Calculated properties

La4SnS3 (I4/mmm) by HSE06 → V/N 28 A^3/atom
CuAlTe2 (R3m), [1-100] axis strained uniaxially by +3% by r²SCAN-L → V/N 28 A^3/atom